r2SCAN+rVV10 run on isolated slab with 8 metal-atom layers built from bulk ferroelectric Pca21 ZrO2 in the (011) orientation, polar axis c, with 1 × (O replaced by 2 F) on each face per 38 Å² cell, faces named by its polarization as cut (remark: not checked against measurements; the film left that phase as it relaxed, and what it became depends on the search) finished: interplanar spacing of cation planes 7 and 8, indexed from the surface the polarization points toward = 1.489 Å
r2SCAN+rVV10 run on a free-standing (011) film of 8 cation layers cut from polar orthorhombic (Pca21) Hf0.5Zr0.5O2, polar axis c, Hf and Zr in alternate planes, with 1 × (O replaced by 2 F) on each face per 37 Å² cell, faces named by its polarization as cut (remark: not checked against measurements; the film left that phase as it relaxed, and what it became depends on the search) finished: interplanar spacing of cation planes 7 and 8, indexed from the surface the polarization points toward = 1.490 Å
r2SCAN+rVV10 run on a free-standing (100) film of 12 cation layers cut from tetragonal (P42/nmc) HfO2, indexed on a 3.6 × 3.6 × 5.2 Å cell, bare (remark: not checked against measurements; it may have no barrier to the lower form; only metastable) finished: vertical distance from cation layer 7 to cation layer 8, counted from the face where the vacuum level is higher = 1.601 Å, vertical distance from cation layer 8 to cation layer 9, counted from the face where the vacuum level is higher = 2.100 Å, vertical distance from cation layer 9 to cation layer 10, counted from the face where the vacuum level is higher = 1.419 Å, vertical distance from cation layer 10 to cation layer 11, counted from the face where the vacuum level is higher = 2.405 Å, vertical distance from cation layer 11 to cation layer 12, counted from the face where the vacuum level is higher = 1.186 Å